Calculations on neutral Se(Mo) in MoNbS2Se2 in P-6m2 (simulation box of 24 atoms) with r2SCAN+rVV10 yield an electronic density of states near the Fermi level (within about 0.4 eV) of 0.537 states/eV per atom.